Formula	Case	Theory	Remark	Result
amorphous Ga2O3	Ga atom (bonded to 5 O at 1.83 to 2.11 Å), defect-free, quenched sample 2	HSE06 on r2SCAN geometries	such values missed their lab check; a learned potential made the glass	⁷¹Ga QCC (C_Q) 13.8 MHz
amorphous InGaZnO4 of low density (5.24 g/cm³)	Ga atom (bonded to 4 O; 2.19 Å from the defect) at an O vacancy (charge +2; the missing O was bonded to 1 Ga and 2 Zn; nearest metals Zn at 1.9 Å, Zn at 2.0 Å, Ga at 2.2 Å, Zn at 3.3 Å and Ga at 3.5 Å)	HSE06 on r2SCAN geometries	such values missed their lab check; a learned potential made the glass	⁷¹Ga QCC (C_Q) 31.3 MHz
amorphous indium gallium zinc oxide with an atomic ratio of In:Ga:Zn = 1:3:2	Ga atom (neighbours O at 1.81, 1.82 and 1.84 Å; H at 1.72 Å; nearest metal Zn at 2.94 Å; 1.72 Å from the defect) at an O vacancy holding one H (charge +1; as H on metal; the missing O was bonded to 1 In and 2 Ga; nearest metals Ga at 1.9 Å, Ga at 1.9 Å, In at 2.7 Å, Zn at 3.4 Å and In at 3.5 Å)	LAK on r2SCAN geometries	such values missed their lab check; a learned potential made the glass	⁷¹Ga QCC (C_Q) 26.7 MHz; EFG tensor asymmetry 0.67
amorphous indium gallium zinc oxide with an atomic ratio of In:Ga:Zn = 3:2:1	Ga atom (bonded to 5 O; to 4 O without the defect; 2.41 Å from the defect) at interstitial H (charge -1; as a hydroxyl; nearest metals Ga at 2.4 Å, In at 2.8 Å, In at 2.9 Å, In at 3.1 Å and Ga at 3.1 Å)	HSE06 on r2SCAN geometries	such values missed their lab check; a learned potential made the glass; metals trap two of the electrons, and in HSE06 such forms are almost never as stable as charge +1; includes a lasting rearrangement of the glass	⁷¹Ga QCC (C_Q) -10.6 MHz